First-principles data

PBEsol gives NaLaTi2O6 (P4/mmm) a density of 5.082 g/cm³, a mean distance to the nearest neighbour of 2.077 Å, a lattice constant a of 3.851 Å, a lattice constant c of 7.792 Å and a mean distance from the Ti site to its 6 nearest neighbours of 1.941 Å.
PET-OMat-S (machine-learned potential) gives HfZr$_{2}$Ni$_{3}$ (No. 38) (uniaxially strained by +1.2% along [100]) a volume of 17 Å³/atom.
SevenNet-l3i5 (machine-learned potential) predicts that Pd3Ni3GeSi2 (P-6) has an elastic constant C44 of 57.97 GPa, a Poisson's ratio (Hill average) of 0.388, a longitudinal speed of sound in a polycrystal of 5.175 km/s, a transverse speed of sound in a polycrystal of 2.217 km/s and an elastic Debye temperature of 316.4 K.
LDA predicts that CoVS$_{4}$ (No. 65) has a lattice constant a of 7.419 Å, a lattice constant b of 7.560 Å, a lattice constant c of 3.282 Å, a density of 4.296 g/cm³ and a mean distance to the nearest neighbour of 2.204 Å.
SCAN gives IrPt3Ni4Si8 (Pm) (+1.6% uniaxial strain along [100]) a density of states within about 0.4 eV of the Fermi level of 0.263 states/eV per atom.
LDA predicts that MgSr$_{2}$TeO$_{6}$ (No. 123) (at p = 4 GPa) has a volume of 12 Å³/atom.
PET-MAD-S 1.6 (machine-learned potential) predicts that InGaAs2 (P3m1) has a formation energy of -0.4 eV/atom.
PBE predicts that Mg$_{2}$Fe$_{21}$Ge$_{6}$ (No. 225) has a lattice constant a of 11.66 Å.